rev-vdW-DF2 run on CH3NH adsorbed on Pt(111) finished: shortest bond from adsorbate N to surface Pt = 2.08 Å, C-H bond length within the adsorbate = 1.10 Å, C-N bond length within the adsorbate = 1.47 Å, N-H bond length within the adsorbate = 1.03 Å